- MgHf2C in P63/mmc: DFT (r2SCAN) ħω_p 4.11 eV, rms Fermi velocity ⟨v_F²⟩^(1/2) 4.85 ×10⁵ m/s, ρλ 15.4 ×10⁻¹⁶ Ω m², plasma frequency along the direction where it is lowest 2.24 eV, ωp,max 4.78 eV, ρλ along the most favorable axis 11.7 ×10⁻¹⁶ Ω m²
- Y3Ir9Sn3Si2 in P-62m: DFT (r2SCAN) ħω_p 3.14 eV, rms Fermi velocity ⟨v_F²⟩^(1/2) 4.81 ×10⁵ m/s, ρλ 26.3 ×10⁻¹⁶ Ω m², plasma frequency along the direction where it is lowest 1.95 eV, ωp,max 4.68 eV, ρλ along the most favorable axis 13.4 ×10⁻¹⁶ Ω m²
- Ca5Sb4 in Cmce: r2SCAN+rVV10 ħω_p 0.29 eV, rms Fermi velocity ⟨v_F²⟩^(1/2) 1.67 ×10⁵ m/s, plasma frequency along the direction where it is lowest 0.13 eV, ωp,max 0.37 eV, ρλ along the most favorable axis 733 ×10⁻¹⁶ Ω m²
- IrCu2Ga8 in C2/m: DFT (r2SCAN) ħω_p 5.68 eV, rms Fermi velocity ⟨v_F²⟩^(1/2) 8.42 ×10⁵ m/s, ρλ 13.6 ×10⁻¹⁶ Ω m², plasma frequency along the direction where it is lowest 3.75 eV, ωp,max 6.70 eV, ρλ along the most favorable axis 10.1 ×10⁻¹⁶ Ω m²
- AlSiSr in P6̄m2: DFT (r2SCAN) ħω_p 4.00 eV, rms Fermi velocity ⟨v_F²⟩^(1/2) 6.28 ×10⁵ m/s, ρλ 19.8 ×10⁻¹⁶ Ω m², plasma frequency along the direction where it is lowest 3.23 eV, ωp,max 4.33 eV, ρλ along the most favorable axis 17.1 ×10⁻¹⁶ Ω m²
- Y4Se3S in Cmmm: DFT (r2SCAN) ħω_p 3.71 eV, rms Fermi velocity ⟨v_F²⟩^(1/2) 5.72 ×10⁵ m/s, ρλ 22.3 ×10⁻¹⁶ Ω m², plasma frequency along the direction where it is lowest 2.96 eV, ωp,max 4.51 eV, ρλ along the most favorable axis 16.1 ×10⁻¹⁶ Ω m²
- Sc3Br7Cl in Cm: r2SCAN+rVV10 ħω_p 1.35 eV, rms Fermi velocity ⟨v_F²⟩^(1/2) 2.22 ×10⁵ m/s, ρλ 62.1 ×10⁻¹⁶ Ω m², plasma frequency along the direction where it is lowest 0.08 eV, ωp,max 1.68 eV, ρλ along the most favorable axis 41.1 ×10⁻¹⁶ Ω m²
- SrNiRuGa2 in I-4m2: DFT (r2SCAN) ħω_p 2.33 eV, rms Fermi velocity ⟨v_F²⟩^(1/2) 3.66 ×10⁵ m/s, ρλ 35.7 ×10⁻¹⁶ Ω m², plasma frequency along the direction where it is lowest 1.26 eV, ωp,max 2.72 eV, ρλ along the most favorable axis 27.5 ×10⁻¹⁶ Ω m²